First-principles data

| formula | symmetry | system | method | remark | result |
|---|---|---|---|---|---|
| amorphous indium gallium zinc oxide with an atomic ratio of In:Ga:Zn = 1:2:1 | - | O atom (bonded to 2 In and 1 Ga; to 1 In, 1 Ga and 1 Zn without the defect; 2.54 Å from the defect) at interstitial H (charge -1; as H on metal; nearest metals Ga at 1.6 Å, In at 2.1 Å, Zn at 2.9 Å, Zn at 3.4 Å and Zn at 3.4 Å) | LAK on r2SCAN geometries | such values missed their lab check; a learned potential made the glass; usually not the lowest form at this charge; includes a lasting rearrangement of the glass | nuclear quadrupole coupling constant C_Q of ¹⁷O 5.10 MHz |
| W(110)/a-Al2O3/W(110) stack with 6.2 extra O atoms per nm² | - | W atom (bonded to 2 O at 2.10 to 2.17 Å and 7 W at 2.64 to 3.19 Å; bonded to the added O; in the electrode's outer plane) at interstitial O (1.4 Å outside the electrode's outer plane) in a stack | LAK ΔSCF on r2SCAN geometries | atoms' shifts narrowly missed their lab check; one small model of the interface; the stack has a lower, rebuilt form | W 4f7/2 XPS peak position in binding energy (E_F = 0, calibrated to one measured peak) 31.33 eV; W 4f core-level shift relative to the mean binding energy inside the defect-free electrode 0.14 eV |
| a-SiO2 with 4.1 surface OH sites per nm² | - | band of the Si-O stretch of OH bonded to Si (mixed with the motion of the slab's own bonds; the lower in wavenumber of 2 such; one mode per cell) at the reacting site after the step O-H* + O-HfI3* → (O)2HfI2* + HI (earlier: HfI4 binds at O-H and loses I as HI), simulation cell of 1.5 nm² | rev-vdW-DF2 | not checked against measurements; one small patch, and a learned potential made the glass; the product may have lower forms | IR intensity per cell from the dynamic dipole normal to the surface 0.1 km/mol |
| GaAlAs2 in the P-4m2 structure with 12.5% Mg occupancy of the Al sublattice (1.4×10²¹ cm⁻³) | - | ordered alloy, periodically repeated neutral dopants, lattice constants fixed at the undoped r2SCAN values, no SOC | TASK on r2SCAN geometries | the same calculation in HSE06 missed its lab check | hole optical effective mass 0.546 m_0; bare plasma energy 1.86 eV |
| one In atom on free-standing monolayer 1H-MoS2 with one S vacancy in the upper face | - | where it lands from above | r2SCAN+rVV10 | - | shortest In-S distance 3.27 Å |
| Si(110), with one H on each top Si atom | - | etch step OH(g) → OH (on the site's own Si and its neighbour Si), with the surface's Si-Si parted (the first reaction of OH• near the Si-Si back bond of (*Si)(*SiH)2Si(OH)), 1.25 nm² cell | HSE06-D3(BJ)//r2SCAN+rVV10 | not checked against measurements | ΔE_rxn (separated reactants → product) -1.94 eV |
| polar orthorhombic (Pca21) HfO2 with Sc on 6.25% of the cation sites and W on 3.12% of the cation sites | - | stress-free, one quasi-random Hf29Sc2WO64 cell, uniform polarization reversal with the polar and spacer layers swapping roles | r2SCAN+rVV10 | not checked against measurements; another path to the same state is lower | polarization reversal barrier 81.4 meV per formula unit |
| an O vacancy near the interface of amorphous HfO2 on amorphous In2O3 | - | 1.0 Å into the amorphous HfO2 from interface 1, at a site bonded to 3 Hf + 1 In, Fermi level at the VBM of amorphous In2O3, against O2 molecules | HSE06 | one site in one model; not checked against measurements | ΔH_f (q = 0) 4.89 eV |
| initially clean Ru(0001) with 1.3 Br atoms added per nm² | - | recoil ejection of Br from the surface, outermost surface Br, 3-fold coordinated to Ru, kicked straight out along the normal, lateral cell area 0.76 nm², 0 K | r2SCAN molecular dynamics | this method missed its lab check on differences between elements' cohesive energies | min. recoil energy required for ejection 3.80 eV; recoil-threshold to frozen-atom-removal energy ratio 1.02 |
| interstitial H in amorphous In-Sn-Zn oxide (In:Sn:Zn = 1:1:1) | - | mean over sites | HISS | a learned potential made the glass; not checked against measurements | minimum activation energy for a single proton jump to another O, charge state +1 0.76 eV |
| zero-bias junction of w-Ga0.67Sc0.33N(0001) with Ru-terminated RuAl(001) on both sides | - | t = 8 cation planes, ordered alloy with the scarcer cation in zigzag chains, RuAl (CsCl structure) with in-plane lattice set to the film's, uniformly polarized | r2SCAN+rVV10 | not checked against measurements; an interface reacted | P_z(mid-film structure) − P_z(layered hexagonal) at zero field 113.4 μC/cm²; D-field in the middle of the film 111.7 μC/cm²; out-of-plane strain ε_zz in the middle of the film (vs. bulk at the same in-plane lattice constants) 0.0 % |
| free-standing (011) slab of polar orthorhombic (Pca21) HfO2 with 8 cation layers | - | polar axis: c, surface substitution: one O by 2 F, substitutions per face: 1, cell area: 37 Å² | one-shot HSE06 on r2SCAN+rVV10 orbitals and geometries | not checked against measurements; the bare film is only metastable; it may have no barrier to the lower form; only metastable | change in ionization potential relative to the bare film (from the bulk VBM, averaged over both surfaces) 1.84 eV |
| Si on Hf's site near the interface of Hf0.5Zr0.5O2/SiO2 on Si(001) | - | 0.9 Å into the amorphous Hf0.5Zr0.5O2 from interface 2, the first interface of SiO2 with Hf0.5Zr0.5O2, at a site bonded to 6 O, Fermi level at the VBM of Si, against Si and hcp Hf | r2SCAN | one site in one model; not checked against measurements | ΔH_f (q = -1) 4.12 eV |
| GaAs | - | vanadium incorporated on the Ga sublattice, charge 0, spin 1, about Td symmetry, nucleus: V with 4 As at 2.47 Å, part of the defect and with the most spin | PBEsol on HSE06 geometries | - | Voronoi atomic spin population ρ 2.053 electrons |
| cubic diamond (C) | - | Va_{C}-S_{C} pair, charge -1, spin 1/2, about D3d symmetry, nucleus: C with 4 C at 1.54 to 1.55 Å, 5.67 Å from the atom with the most spin, mean of 6 alike | DD-PBE0 on HSE06 geometries | - | ¹³C isotropic hyperfine parameter a_iso 5.41 MHz; dipolar part of the ¹³C hyperfine interaction, (A∥ − A_iso)/2 0.49 MHz; Voronoi atomic spin population ρ 0.004 electrons |
| Pd_Ta substitutional defect in amorphous Ni50Ta50 | - | average over sites | PBEsol on r2SCAN geometries | the same calculation in r2SCAN missed its lab check; a learned potential made the glass; only 2 sites gave a value; sites were chosen for an easy hop of the host's atom | vacancy-assisted diffusion activation energy measured from the Ta self-diffusion value (difference of migration barriers, less the binding to the vacancy) 0.48 eV |
| O-substituted SiGe (F-43m, 3.12% O occupancy on the Si site, 7.3×10²⁰ cm⁻³) | - | ordered alloy at its undoped r2SCAN lattice constants, regularly spaced neutral dopants with local 3m symmetry, without spin-orbit effects | HSE06 on r2SCAN geometries | not checked against measurements; another form is close in energy, and other methods may prefer it | E_c(L) − E_CBM in the undoped host 0.427 eV; change with doping in the height of the L valley above the conduction band edge -0.013 eV |
| hydroxylated anatase TiO2(001) surface (4.7 terminal OH/nm²) | - | surface O atom (bonded to H and 2 Ti; 0.8 Å below the adsorbate-free surface's top heavy atom) beside intact adsorbed BuPO3H2, coverage = 0.78/nm2 | HSE06 ΔSCF on r2SCAN+rVV10 geometries | its lab check passed, but had no case like this; the real surface's full reconstruction is left out | BE(O 1s) relative to E_vac of the surface prior to adsorption (single-line experimental calibration) 536.91 eV; XPS chemical shift of O 1s from the substrate component 1.16 eV |
| pristine RuAl(110) | - | ordered monolayer of the thiol C7H8S (R-SH → RS* + ½ H2, R = benzyl), Γ = 3.99 molecules nm⁻², 2/cell | r2SCAN+rVV10 on rev-vdW-DF2 geometries | not checked against measurements; r2SCAN+rVV10's magnetism here may be an artefact | reaction energy per molecule relative to the uncoated surface and gas-phase molecules (negative = favorable) -2.70 eV; Φ_bare 4.82 eV |
| amorphous In-Zn oxide (In:Zn = 1:3) | - | O atom (bonded to 2 In and 2 Zn; 3.91 Å from the defect) at an O vacancy with one H 3.9 Å away (charge -1; as H on metal; the missing O was bonded to 1 In and 3 Zn; the metals nearest to the vacant site are Zn at 1.5 Å, Zn at 1.7 Å, Zn at 1.8 Å, Zn at 2.6 Å and Zn at 2.9 Å) | LAK on r2SCAN geometries | such values missed their lab check; a learned potential made the glass; metals trap two of the electrons, and in HSE06 such forms are almost never as stable as charge +1; the sign means little, as η is near 1 | nuclear quadrupole coupling constant C_Q of ¹⁷O -2.04 MHz |
| bare Co(0001) | - | ordered monolayer of the thiol C12H10S (R-SH → RS* + ½ H2, R = biphenyl-4-yl), 4.76 molecules per nm², 2 per cell | r2SCAN+rVV10 on rev-vdW-DF2 geometries | not checked against measurements; uncertain by about 0.2 μB | m_spin(coated FM slab) − m_spin(uncoated FM slab) -0.1 μB per molecule |
| CHCHCCO(ads) on Rh(100) | - | - | rev-vdW-DF2 | - | net adsorbate charge (Bader partitioning of the electron density) -0.58 e; ΔΦ (after minus before adsorption) at one adsorbate per 1.16 nm² 0.03 eV; top harmonic vibrational frequency of the adsorbed species 2995 cm-1 |
| InGaZnO4 | P2/m | Li on Zn's site next to interstitial F, Ga and Zn ordered in rows, charge -1, spin 1/2, about C1 symmetry, nucleus: F with 1 Li at 1.80 Å, 1 Ga at 1.87 Å and 1 Zn at 2.13 Å, part of the defect, 2.19 Å from the atom with the most spin | r2SCAN on HSE06 geometries | in a test radical the isotropic part was over 25% off the all-electron value | isotropic ¹⁹F hyperfine coupling constant 120 MHz; anisotropic hf coupling A_aniso of ¹⁹F (A∥ = A_iso + 2A_aniso) 153 MHz |
| cubic Y2O3 | #206 | O_{i}-Al_{Y} pair, charge +1, spin 1/2, on the Y site with 6 O at a mean 2.28 Å, about C1 symmetry, nucleus: O with 1 O at 1.44 Å, 1 Al at 1.92 Å and 2 Y at 2.51 to 2.67 Å, part of the defect, 2.52 Å from the atom with the most spin | r2SCAN on HSE06 geometries | this charge is never the stable one; in a test radical the isotropic part was over 25% off the all-electron value | a_iso(¹⁷O) -28.1 MHz; axial component of the ¹⁷O hyperfine tensor, (A∥ − A_iso)/2 -28.5 MHz |
| an extra Na atom in amorphous Sc2O3 | - | charge +1, mean over cells | r2SCAN+rVV10 on r2SCAN geometries | not checked against measurements; a learned potential made the glass; a lower path may be missing | diffusion barrier for 10 Å of travel starting at the global-minimum site 1.96 eV |
| gaseous V(NtBu)F3 | - | name: (tert-butylimido)trifluorovanadium | B2GP-PLYP-D3(BJ)//ωB97X-D3(BJ) | not checked against measurements | electron affinity at the fixed neutral geometry 0.42 eV; adiabatic electron affinity EA_ad 1.26 eV; anion VDE 1.88 eV |
| clean W(110) | - | ordered monolayer of the phosphonic acid C11H26NO3P (R-PO(OH)2 → RPO3H* + ½ H2, R = 11-aminoundecyl), Γ = 4.72 molecules nm⁻², 1/cell | rev-vdW-DF2 | this kind of calculation missed its lab check; such changes were mostly too negative; its size may be too small, as electrons may leak into the layer | work function shift relative to the uncoated surface -3.45 eV |
| single Ar atom on free-standing 1H-WSe2 (monolayer), two Se vacancies, one per face, at the shortest possible distance | - | - | rev-vdW-DF2 on r2SCAN+rVV10 geometries | r2SCAN+rVV10 missed its lab check on the few such cases measured; bonds of the sheet break open; new bonds form within the sheet; partly strain, at r2SCAN+rVV10's lattice constant | permeation TS energy (gas-phase reference) 5.55 eV; energy barrier E_b for crossing the membrane from the physisorption well 5.69 eV |
| CH3CH2I(a) → CH3CHI(a) + H(a) on the Mo(110) surface with a preadsorbed fluorine density of 10.7 atoms/nm² | - | A = 1.12 nm² | harmonic transition-state theory on RPBE//rev-vdW-DF2 | the layer has a lower arrangement that the search missed; the layer rearranges into a higher form than its reference, and a lower one may exist | base-10 logarithm of the forward reaction rate constant in s⁻¹ at 200 °C -3.9; base-10 logarithm of the forward reaction rate constant in s⁻¹ at 300 °C -1.1; base-10 logarithm of the forward reaction rate constant in s⁻¹ at 400 °C 0.9 |
| near-interface V_O, SiO2 on the polar faces of GaN | - | depth 1.4 Å in a-SiO2 from interface 2 with the N face (000-1) of GaN | TASK | one site in one model; one charge is only metastable; includes a wider rearrangement of the stack; the same calculation in HSE06 missed its lab check | (+2/+1) charge transition level above the VBM of GaN 3.51 eV |
| hydrogen interstitial defect in amorphous In-Ga-Sn oxide of metal composition In:Ga:Sn = 1:1:1 | - | total charge -1, r(H–Sn)₁ = 1.71 Å, r(H–Sn)₂ = 2.07 Å, r(H···O) = 2.47 Å to the nearest O | r2SCAN | a learned potential made the glass; this method's wavenumbers just missed their lab check | frequency of the highest harmonic H mode 1915 cm-1; q_Bader(H) -0.37 e |
| CuInP2S6-type monolayer of CuAlP2S6 | - | upward dipole, relaxed starting from a polar structure | PBEsol | not checked against measurements; another form is lower than the polar one | a-axis lattice constant 5.915 Å; thickness d (outermost atomic plane to outermost atomic plane) 3.22 Å; vertical electric polarisation P_2D (upwards taken as positive) 5.29 pC/m; electrostatic potential step ΔV (upper minus lower vacuum) 0.597 V |